- V_O–Al complex (2 Al in place of 2 Hf adjacent to the vacancy) near the HfO₂/In₂O₃ interface (both amorphous), in the amorphous HfO₂, 2.0 Å away from interface 1: r2SCAN (remark: one site in one model; a metastable level in HSE06; a nearby site is lower; a lower state of another sort isn't counted; includes a wider rearrangement of the stack; the same calculation in HSE06 missed its lab check) (+1/0) charge transition level above the a-In₂O₃ VBM 0.63 eV